First-principles data

SiGe (Imm2, orthorhombic) was studied in PBE, where its atomic volume equals 23.4 Å^3/atom.